{"compound": "Rb3NaW2O8", "space_group": "P-3m1", "system": "point defect P(O) (2-fold site), 1 in 16", "method": "Hartree-Fock", "net spin moment of the cell [μB]": 1, "largest spin moment on one atom [μB]": 0.489}